First-principles data

- SbTi₂ [I4/mmm, #139]: DFT-r2SCAN E_form -0.55 eV atom⁻¹
- B₄CrY [Cmmm, #65]: DFT-r2SCAN transport spin polarisation P_t (negative for minority spin) 0.0 %, lowest intraband plasma frequency over all polarization directions 0.44 eV, max. eigenvalue of the ω_p tensor 0.74 eV, ρλ 307.3 10⁻¹⁶ Ω m², product of bulk resistivity and mean free path along the most favourable axis 223.7 10⁻¹⁶ Ω m², ρλ figure of merit along the least favorable axis 487.3 10⁻¹⁶ Ω m²